First-principles data

According to LAK on r²SCAN geometries, a Ga atom (bonded to 4 O; 3.66 Å from the defect) at interstitial H (charge +1; as a hydroxyl; nearest metals Ga at 2.5 Å, In at 2.8 Å, In at 2.9 Å, In at 3.0 Å and In at 3.0 Å) in amorphous InGaZnO4 of low density (4.75 g/cm³) (remark: such values missed their lab check; a learned potential made the glass; includes a lasting rearrangement of the glass) has a quadrupole coupling C_Q of ⁷¹Ga of 21.6 MHz.

According to LAK on r²SCAN geometries, a Ga atom (bonded to 4 O; 3.41 Å from the defect) at an O vacancy holding one H (charge +1; as H on metal; the missing O was bonded to 1 In and 2 Ga; nearest metals Ga at 1.8 Å, In at 1.9 Å, Ga at 2.2 Å, Ga at 3.6 Å and Ga at 3.7 Å) in In-Ga-Zn oxide (amorphous, 1:2:1 metal atomic ratio) (remark: such values missed their lab check; a learned potential made the glass; includes a lasting rearrangement of the glass) has a quadrupole coupling C_Q of ⁷¹Ga of 17.0 MHz.

According to r²SCAN, a Ga atom (bonded to 4 O; 3.69 Å from the defect) at an O vacancy holding one H (charge +1; as H on metal; the missing O was bonded to 2 Ga and 1 Zn; nearest metals Ga at 1.9 Å, Zn at 1.9 Å, Ga at 2.4 Å, Ga at 3.7 Å and Zn at 3.9 Å) in In-Ga-Zn oxide (amorphous, 1:3:2 metal atomic ratio) (remark: such values missed their lab check; a learned potential made the glass) has a quadrupole coupling C_Q of ⁷¹Ga of -24.6 MHz and a field-gradient asymmetry η of 0.30.

At the HSE06 on r²SCAN geometries level, a Ga atom (bonded to 4 O; 2.68 Å from the defect) at an O vacancy holding one H (charge +1; as H on metal; the missing O was bonded to 1 In and 2 Ga; nearest metals Zn at 2.0 Å, In at 2.3 Å, Ga at 2.7 Å, Ga at 3.1 Å and Ga at 3.4 Å) in In-Ga-Zn oxide (amorphous, 1:4:1 metal atomic ratio) (remark: such values missed their lab check; a learned potential made the glass; includes a lasting rearrangement of the glass) shows a quadrupole coupling C_Q of ⁷¹Ga of 19.8 MHz.

According to HSE06 on r²SCAN geometries, a Ga atom (bonded to 5 O; 2.62 Å from the defect) at interstitial H (charge -1; as a hydroxyl; nearest metals Ga at 2.6 Å, Ga at 2.6 Å, Ga at 2.8 Å, Ga at 2.8 Å and Ga at 2.9 Å) in Ga2O3 (amorphous) (remark: such values missed their lab check; a learned potential made the glass; metals trap two of the electrons, and in HSE06 such forms are almost never as stable as charge +1) has a quadrupole coupling C_Q of ⁷¹Ga of -17.8 MHz.